{"formula": "MgCdS2", "sg": "P-4m2", "xc": "r2SCAN", "lattice thermal conductivity in its best direction at 300 K by the Boltzmann equation in r2SCAN [W/(m K)]": 13.06}
{"formula": "LiKTe", "sg": "P4/nmm, No. 129", "xc": "r2SCAN+rVV10", "lattice thermal conductivity in its best direction at 300 K by the Boltzmann equation in r2SCAN [W/(m K)]": 3.39}
{"formula": "PdBa4O6", "sg": "R-3c, No. 167", "xc": "r2SCAN", "lattice thermal conductivity in its best direction at 300 K by the Boltzmann equation in r2SCAN [W/(m K)]": 3.25}
{"formula": "ScSbS3", "sg": "Pnma, No. 62", "case": "temperature: 300", "xc": "r2SCAN+rVV10", "lattice thermal conductivity in its best direction at 300 K by the Boltzmann equation in r2SCAN [W/(m K)]": 5.27, "mean lattice thermal conductivity with one isotope of each element at 300 K by the Boltzmann equation in r2SCAN [W/(m K)]": 2.65, "share of the heat-carrying phonons' scattering that is by four-phonon collisions at 300 K by the Boltzmann equation in r2SCAN [%]": 10.3, "free path beyond which half of the heat is carried at 300 K by the Boltzmann equation in r2SCAN [nm]": 13.4, "lattice thermal conductivity along a at 300 K by the Boltzmann equation in r2SCAN [W/(m K)]": 1.52, "lattice thermal conductivity along b at 300 K by the Boltzmann equation in r2SCAN [W/(m K)]": 5.27}